Calculated properties

1. ScBa2TaO6 (space group Amm2): PET-MAD-S 1.6+D3(BJ) (machine-learned potential) lowest Γ-point phonon frequency excluding acoustic modes (imaginary reported as negative) 77.82 cm^-1, direction-averaged lattice contribution to the thermal conductivity at 300 K 6.119 W/(m·K), directionally averaged lattice thermal conductivity at 300 K without isotope scattering 6.133 W/(m·K)
2. MoIr₅ intermetallic (space group Cmmm), under 12 GPa: PET-OMat-S (machine-learned potential) volume per atom 14.2 Å³/atom
3. niobium sulfide NbS₂ (space group R3̄m): PBEsol+DMFT largest long-lived d-shell local moment in the paramagnetic state 0.156 Bohr magnetons, largest instantaneous d-shell moment m_inst 1.675 Bohr magnetons, quasiparticle mass renormalization 1.115
4. HfSnSSe3 (space group P3m1), at 2 GPa: r2SCAN+D3(BJ) volume per atom 23.5 Å³/atom